{"formula": "the reaction MoF6(g) + 6 SiH(CH3)3(g) → Mo(s) + 6 SiF(CH3)3(g) + 3 H2(g)", "xc": "ωB97M(2) with measured sublimation enthalpies", "remark": "the same calculation in ωB97M-V missed its lab check", "reaction enthalpy at 298 K [eV]": -8.85}
{"formula": "cobalt aluminide", "sg": "#221", "case": "[100] tensile test at a constant confining pressure of 4 GPa, other stresses relaxed, stress and strain measured from the hydrostatically compressed state", "xc": "r2SCAN", "remark": "run without spin, though a magnetic state lies lower at the highest stress", "transverse strain (perpendicular to the load and to [010], at 1% tensile strain) [%]": -0.3, "transverse strain (perpendicular to the load and to [010], at 2.5% tensile strain) [%]": -0.7, "transverse strain (perpendicular to the load and to [010], at 5% tensile strain) [%]": -1.4, "transverse strain (perpendicular to the load and to [010], at 7.5% tensile strain) [%]": -2.2, "transverse strain (perpendicular to the load and to [010], at 10% tensile strain) [%]": -2.9, "transverse strain (perpendicular to the load and to [010], at 12.5% tensile strain) [%]": -3.6}
{"formula": "O diffusion toward the bulk at the Si-terminated PtSi(011) surface", "case": "b < a < c, 1.3×10¹⁴ O atoms/cm², inward from the best on-surface site to the best site in the top 2.37 Å", "xc": "RPBE on rescaled rev-vdW-DF2 geometries", "remark": "not checked against measurements; metastable, as a structure with a displaced host atom lies lower; the saddle leads to a state with a displaced host atom", "overall barrier (without zero-point energy) [eV]": 2.77}
{"formula": "In-Ga-Zn oxide (amorphous, 4:1:1 metal atomic ratio)", "case": "O atom (bonded to 4 In; 3.63 Å from the defect) at interstitial H (charge +1; as a hydroxyl; nearest metals In at 2.7 Å, Zn at 2.7 Å, Zn at 2.8 Å, In at 2.8 Å and In at 2.9 Å)", "xc": "r2SCAN", "remark": "not checked against measurements; a learned potential made the glass; without the cell's charged background, about 0.2 eV higher per unit of positive charge; with the core hole its sign may differ", "initial-state O 1s binding-energy shift (relative to its element's mean in the defect-free film) [eV]": 0.01, "initial-state O 1s binding-energy shift (relative to the same atom without the defect) [eV]": 0.26}